Simulation summary

According to r2SCAN+rVV10, a top Co atom (originally bonded to 5 O) carrying 1 hfac (the surface has 1 H on its O atoms) on (100)-oriented CoO with a clean surface (cell area 1.42 nm²) has a Co atom outward displacement of 0.10 Å.